Calculated properties

Q: What does r2SCAN meta-GGA give for a (0 1 0) slab of B2Si2W (Aea2, orthorhombic)?
A: The specific surface energy is 1.88 J/m^2.

Q: What does DFT (PBEsol) give for a (10-13) slab of Co3Sc2Si (P63/mmc, hexagonal) (without spin polarization)?
A: The specific surface energy is 2.25 J/m^2.

Q: What does r2SCAN meta-GGA give for a (10-14) slab of Nb2O9V4 (P-3c1, trigonal)?
A: The specific surface energy is 1.52 J/m^2.

Task: estimate the r2SCAN meta-GGA result for the (111) surface of Ti3BO (Pnma).
Answer: specific surface energy 2.50 J/m^2

Task: estimate the r2SCAN meta-GGA result for a (1 1 0) slab of AlCuSSe (Pna21, orthorhombic) (remark: may be polar).
Answer: specific surface energy 0.57 J/m^2

Q: What does r2SCAN meta-GGA give for the (111) surface of LiBa2BrO6 (Fm-3m)?
A: The specific surface energy is 0.62 J/m^2.

Q: What does r2SCAN meta-GGA give for a (3 1 0) slab of IORb3 (Pm-3m, cubic)?
A: The specific surface energy is 0.23 J/m^2.

Q: What does r²SCAN+rVV10 give for a (1 1 2) slab of CoSnZn2 (P42/mnm, tetragonal) (without spin polarization)?
A: The specific surface energy is 1.36 J/m^2.

Task: estimate the r2SCAN meta-GGA result for a (1 1 1) slab of Ir2PtZr (P4/mmm, tetragonal).
Answer: specific surface energy 2.49 J/m^2

Task: estimate the r2SCAN meta-GGA result for a (22-43) slab of Fe6Mn2Ta (R-3, rhombohedral).
Answer: specific surface energy 2.18 J/m^2

Task: estimate the r2SCAN meta-GGA result for a (21-31) slab of NiPd4Sr (P-6m2, hexagonal).
Answer: specific surface energy 1.38 J/m^2

Task: estimate the r2SCAN meta-GGA result for a (10-10) slab of LiRhSn (P63/mmc, hexagonal) (same orientation, cut at a different position) (remark: perhaps lowered by a distortion).
Answer: specific surface energy 1.13 J/m^2

Q: What does r2SCAN meta-GGA give for the (101) surface of Sr3Ca3Ti2Ge4O18 (P1)?
A: The specific surface energy is 1.32 J/m^2.

Q: What does r2SCAN meta-GGA give for the (103) surface of Al2SbAs (I-42d)?
A: The specific surface energy is 0.88 J/m^2.

Task: estimate the r2SCAN meta-GGA result for a (1 1 1) slab of Al2MnO2Ru3Zr6 (P4mm, tetragonal) (remark: perhaps lowered by a distortion).
Answer: specific surface energy 1.76 J/m^2

Q: What does r2SCAN meta-GGA give for a (1 0 0) slab of AsGa2Ni3 (Pmn21, orthorhombic) (without spin polarization)?
A: The specific surface energy is 1.49 J/m^2.

Q: What does r2SCAN meta-GGA give for a (0 0 1) slab of CsMgCl3·6H2O (C2/c, monoclinic)?
A: The specific surface energy is 0.22 J/m^2.

Q: What does r²SCAN+rVV10 give for a (1 1 0) slab of Ag2BiIO6 (C2/m, monoclinic) (remark: perhaps lowered by a distortion)?
A: The specific surface energy is 0.85 J/m^2.

Q: What does r2SCAN meta-GGA give for a (3 1 1) slab of Mn4NbV (F-43m, cubic)?
A: The specific surface energy is 2.07 J/m^2.

Task: estimate the r2SCAN meta-GGA result for a (10-14) slab of BeN2Si (R32, rhombohedral).
Answer: specific surface energy 1.79 J/m^2

Q: What does r2SCAN meta-GGA give for a (1 0 1) slab of AlCsF6Mg (Imma, orthorhombic) (same orientation, cut at a different position)?
A: The specific surface energy is 0.76 J/m^2.

Task: estimate the r2SCAN meta-GGA result for a (1 0 0) slab of Al6Ir7Mn3 (P4mm, tetragonal).
Answer: specific surface energy 2.05 J/m^2

Q: What does DFT (PBEsol) give for a (1 0 0) slab of GeReV8 (P2/m, monoclinic)?
A: The specific surface energy is 2.65 J/m^2.

Q: What does r2SCAN meta-GGA give for a (1 0 1) slab of Fe3MnV4 (P-4m2, tetragonal)?
A: The specific surface energy is 2.41 J/m^2.